Task: estimate the ωB97X-D3(BJ) result for gaseous LaCl2(NCO) (name: dichloro(isocyanato)lanthanum).
Answer: La Hirshfeld charge 1.08 e, per-atom Cl Hirshfeld charge -0.33 e and Hirshfeld charge on the isocyanato ligand -0.42 e

Q: What does ωB97X-D3(BJ) give for gaseous LaH(NHMe)2⁺ (doublet, rearranged, cation of: hydridobis(methylamido)lanthanum)?
A: The La Hirshfeld charge is 0.77 e and the Hirshfeld N$_α$ − N$_β$ for the La atom is 0.94.

Task: estimate the ωB97X-D3(BJ) result for gaseous La(OMe)3 (name: trimethoxolanthanum).
Answer: La Hirshfeld charge 1.08 e and Hirshfeld charge summed over the atoms of a single methoxo ligand -0.36 e

Q: What does ωB97X-D3(BJ) give for gaseous LaH(OMe)2⁺ (doublet, rearranged, cation of: hydridodimethoxolanthanum)?
A: The La Hirshfeld charge is 0.93 e and the Hirshfeld N$_α$ − N$_β$ for the La atom is 0.97.

Task: estimate the ωB97X-D3(BJ) result for gaseous La(CF3)2⁻ (triplet, rearranged, anion of: bis(trifluoromethyl)lanthanum).
Answer: La Hirshfeld charge 0.33 e and Hirshfeld N$_α$ − N$_β$ for the La atom 1.10

Task: estimate the ωB97X-D3(BJ) result for gaseous LaH3⁻ (doublet, anion of: lanthanum trihydride).
Answer: La Hirshfeld charge -0.03 e, per-atom H Hirshfeld charge -0.32 e, Hirshfeld N$_α$ − N$_β$ for the La atom 0.98 and Hirshfeld N$_α$ − N$_β$ for each H atom 0.01

Task: estimate the ωB97X-D3(BJ) result for gaseous LaCl2I⁻ (doublet, anion of: dichloroiodolanthanum).
Answer: La Hirshfeld charge 0.26 e, per-atom Cl Hirshfeld charge -0.42 e, I Hirshfeld charge -0.41 e, Hirshfeld N$_α$ − N$_β$ for the La atom 0.94, Hirshfeld N$_α$ − N$_β$ for each Cl atom 0.02 and Hirshfeld N$_α$ − N$_β$ for the I atom 0.03